α-quartz SiO2 (P3221), interstitial Mg | r2SCAN with HSE06 band edges (remark: a lower state may be missing; an unsure finite-size correction; the host's gap may be too narrow; the carriers probably lie mostly on the host's atoms) | transition level above valence band (+2/0): 5.46 eV | transition level below conduction band (+2/0): 2.33 eV